Simulation summary

When HfO6Pb2Ti (Amm2, #38) is calculated with GGA-PBE, the lowest optical-branch frequency at the BZ center (negative for an imaginary mode) is -36.44 1/cm, the mean clamped-ion dielectric constant is 6.322 and the polarization-averaged long-wavelength refractive index is 2.514.
We ran PET-OMat-S (machine-learned potential) on AlCu3 (P4/mmm, #123) and found that its lowest optical-branch frequency at the BZ center (negative for an imaginary mode) is 148.3 1/cm.